First-principles data

adsorbed CO2 on Ir(211) with preadsorbed CO at 7.3 per nm² (1.09 nm² cell) was studied in rev-vdW-DF2 (remark: this method missed its lab check on clean surfaces; the layer rearranges into a lower form than its reference), where its adsorption energy E_ads (negative = bound) equals -0.36 eV and its change in adsorption energy relative to the clean surface (positive = weaker binding) equals 0.26 eV. Within optB88-vdW//rev-vdW-DF2, Ru(CH2CHCHCH2)(CO)3 on O-precovered Ru(0001) (10.1 O/nm²) (1.59 nm² cell) (remark: the same calculation in rev-vdW-DF2 missed its lab check on clean surfaces; a ligand is bound by another atom than usual) is found to have an adsorption energy E_ads (negative = bound) of -1.47 eV and a change in adsorption energy relative to the clean surface (positive = weaker binding) of 2.53 eV. GaMe3 adsorbed on bare Ge(111), with adatoms and rest atoms (2×2) (coverage 0.60 per nm², intact) was studied in rev-vdW-DF2//r2SCAN+rVV10 (remark: the same calculation in r2SCAN+rVV10 missed its lab check; at best metastable, as a reacted form is lower in r2SCAN+rVV10), where its adsorption energy (negative if bound) equals -0.68 eV. Within optB88-vdW//rev-vdW-DF2, CH3(ads) on C54-TiSi2(111) (Si-term., 10.3 Cl/nm² preadsorbed) (1.36 nm² cell) (remark: the same calculation in rev-vdW-DF2 missed its lab check on clean surfaces; the surface itself rearranges; the layer rearranges into a lower form than its reference; an adsorbed state may be short-lived; the layer has a lower arrangement that the search missed; may include a further rebuilding of the surface) is found to have an adsorption energy E_ads (negative = bound) of -1.85 eV. N2H4 adsorbed on the (211) surface of rhodium precovered with 1.7 hfac per nm² (1.78 nm² cell, hfac: hexafluoroacetylacetonate) was studied in r2SCAN+rVV10//rev-vdW-DF2 (remark: the same calculation in rev-vdW-DF2 missed its lab check on clean surfaces; the layer rearranges into a higher form than its reference, and a lower one may exist; the layer has a lower arrangement that the search missed; the search may have missed a lower arrangement of the layer; the slab's lower magnetic state isn't used), where its adsorption energy E_ads (negative = bound) equals -2.64 eV. Within ωB97M-V//r2SCAN+rVV10, SiMeCl3 adsorbed on bare monoclinic HfO2(-111) (coverage 0.76 per nm², intact) (remark: not checked against measurements; at best metastable, as a reacted form is lower in r2SCAN+rVV10) is found to have an adsorption energy (negative if bound) of -1.67 eV. Within r2SCAN+rVV10//rev-vdW-DF2, adsorbed HI on Mo(110) with preadsorbed N(CH3)2 at 4.5 per nm² (1.12 nm² cell) (remark: the same calculation in rev-vdW-DF2 missed its lab check on clean surfaces; the layer rearranges into a higher form than its reference, and a lower one may exist) is found to have an adsorption energy E_ads (negative = bound) of -0.49 eV. Within r2SCAN+rVV10, Zr(NEtMe)4 adsorbed on GaN(0001), with OH on three in four of the top Ga atoms and H2O on the rest (coverage 0.95 per nm², intact) (remark: not checked against measurements; the slab has an unscreened polarization field; the surface is metastable, as it has a lower form; at best metastable, as a reacted form is lower in r2SCAN+rVV10) is found to have an adsorption energy (negative if bound) of -1.14 eV.